Computed values

compound, symmetry, case, functional, remark, result
ErCoSi, "Pnma, no. 62", point defect H_i, r²SCAN, 4f moments left out, binding energy of a single interstitial H atom 0.20 eV; relaxation volume Ω_rel of an interstitial hydrogen atom 3.7 Å^3; change in total magnetic moment of the cell on adding one H atom 0.10 μB
ZrTi4Be5, P4/mmm, (101) surface, r²SCAN, -, surface formation energy 2.63 J m⁻²
ZrPt5As, "P4/mmm, no. 123", -, r²SCAN, -, density ρ 16.28 g/cm3; cohesive energy Ec 6.02 eV/atom; DOS at EF 0.36 per eV per atom
moganite (silicon dioxide), -, point defect Cu_i, "the study of a defect (r2SCAN, against HSE06's band edges)", -, "defect formation energy (DFE) with EF at the center of the band gap, under defect-favoring growth conditions 2.32 eV; midgap interstitial formation energy E_form relative to the elemental phase 2.32 eV"
NaPaO3, "Pm-3m, no. 221", -, DD-r2SCANH with spin-orbit coupling, -, DD-r²SCANH Eg(min. direct) − Eg(fundamental) 0.00 eV
V6MnGa, "P4/mmm, no. 123", -, r²SCAN, -, computed band gap 0.00 eV
Ba8Sr7MgTi16O48, "I4/mmm, no. 139", (0 0 1) surface, r²SCAN, perhaps lowered by a distortion, surface formation energy 1.20 J m⁻²
TiNb3O6, "R-3, no. 148", -, r2SCAN+U, -, shear modulus 79 GPa; modulus of elasticity in tension 204 GPa